Simulation summary

Within r2SCAN+rVV10, substitutional Al on the Zr site (AlZr) in monoclinic ZrS3 (space group No. 11) (site fraction 1/8) is found to have a net magnetic moment of the simulation cell (spin only) of 1 μB and a largest local magnetic moment (spin contribution) of 0.147 μB.